Within r2SCAN meta-GGA, P→Ru substitution (P in place of Ru) at the Σ3 (112)[1-10] symmetric tilt GB in CsCl-structure RuAl (most stable solute configuration, Γ = 1/0.87 atoms/nm²) (remark: the host has moments that may be an artifact) is found to have a closest P-Ru separation at the solute atom of 2.46 angstrom, a closest P-Al separation at the solute atom of 2.57 angstrom, a QTAIM charge of the P solute of -1.12 e and a Voronoi volume of the P solute of 13.8 Å³.